[r2SCAN meta-GGA] orthorhombic AgNpO4 [Cmmm, no. 65], He in an interstitial position (He_i): E_b of one added He atom = -0.67 eV, relaxation volume of one He interstitial = 6.9 Å^3, total magnetic moment of the cell with one extra He atom relative to the pristine cell = 0.00 μ_B
[r2SCAN meta-GGA] rhombohedral Sc6Ni14PtSi7 [R3m, no. 160], He in an interstitial position (He_i): E_b of one added He atom = -1.08 eV, relaxation volume of one He interstitial = 3.0 Å^3, total magnetic moment of the cell with one extra He atom relative to the pristine cell = -1.39 μ_B
[r2SCAN meta-GGA] cubic Sc3Co2Al [Fd-3m, no. 227], He in an interstitial position (He_i): E_b of one added He atom = -1.24 eV, relaxation volume of one He interstitial = 9.5 Å^3, total magnetic moment of the cell with one extra He atom relative to the pristine cell = 1.18 μ_B
[r2SCAN meta-GGA] Mg4Rh6PtAs6 [Im-3m], interstitial He (remark: in a cell of 17 atoms): E_b of one added He atom = -2.06 eV, relaxation volume of one He interstitial = 6.8 Å^3
[r2SCAN meta-GGA] Na2GeO3 [P31], interstitial He (remark: in a cell of 18 atoms): E_b of one added He atom = -0.33 eV, relaxation volume of one He interstitial = 14.1 Å^3
[r2SCAN meta-GGA] orthorhombic Sr2IrO3 [Immm, no. 71], He in an interstitial position (He_i) (remark: in a cell of 24 atoms): E_b of one added He atom = -1.14 eV, relaxation volume of one He interstitial = 4.8 Å^3
[r2SCAN meta-GGA] cubic ScZr6N8 [Fm-3m, no. 225], He in an interstitial position (He_i) (remark: in a cell of 15 atoms): E_b of one added He atom = -0.70 eV, relaxation volume of one He interstitial = 1.4 Å^3
[r2SCAN meta-GGA] trigonal NaTa7Sn2C6 [P-3m1, no. 164], He in an interstitial position (He_i): E_b of one added He atom = -1.17 eV, relaxation volume of one He interstitial = 5.1 Å^3, total magnetic moment of the cell with one extra He atom relative to the pristine cell = 0.00 μ_B
[r2SCAN meta-GGA] orthorhombic Hf3GaN [Cmcm, no. 63], He in an interstitial position (He_i): E_b of one added He atom = -2.99 eV, relaxation volume of one He interstitial = 5.1 Å^3, total magnetic moment of the cell with one extra He atom relative to the pristine cell = 0.00 μ_B
[r2SCAN meta-GGA] rhombohedral Hf4OsIrPd2Sn2AsTe [R3m, no. 160], He in an interstitial position (He_i): E_b of one added He atom = -0.94 eV, relaxation volume of one He interstitial = 2.2 Å^3, total magnetic moment of the cell with one extra He atom relative to the pristine cell = 0.00 μ_B
[r2SCAN meta-GGA] tetragonal lanthanum orthovanadate [I41/amd, no. 141], He in an interstitial position (He_i): E_b of one added He atom = -0.67 eV, relaxation volume of one He interstitial = 2.3 Å^3, total magnetic moment of the cell with one extra He atom relative to the pristine cell = 0.00 μ_B
[r2SCAN meta-GGA] orthorhombic KHf4Nb2N9 [Cmcm, no. 63], He in an interstitial position (He_i): E_b of one added He atom = -0.04 eV, relaxation volume of one He interstitial = 1.8 Å^3, total magnetic moment of the cell with one extra He atom relative to the pristine cell = 0.00 μ_B
[DFT (PBEsol)] Si5O4N4 [Pmc21], interstitial He: E_b of one added He atom = -0.26 eV, relaxation volume of one He interstitial = 1.8 Å^3, total magnetic moment of the cell with one extra He atom relative to the pristine cell = 0.00 μ_B
[r2SCAN meta-GGA] monoclinic Sc4V6C9 [C2/m, no. 12], He in an interstitial position (He_i): E_b of one added He atom = -2.16 eV, relaxation volume of one He interstitial = 4.0 Å^3, total magnetic moment of the cell with one extra He atom relative to the pristine cell = 0.00 μ_B
[r2SCAN meta-GGA] rhombohedral Sr3Pd3AlH12 [R-3m, no. 166], He in an interstitial position (He_i): E_b of one added He atom = -0.15 eV, relaxation volume of one He interstitial = 1.6 Å^3, total magnetic moment of the cell with one extra He atom relative to the pristine cell = 0.00 μ_B
[r2SCAN meta-GGA] Mg3Hf3Ni15Si7 [R3m], interstitial He: E_b of one added He atom = -1.60 eV, relaxation volume of one He interstitial = 4.1 Å^3, total magnetic moment of the cell with one extra He atom relative to the pristine cell = 0.00 μ_B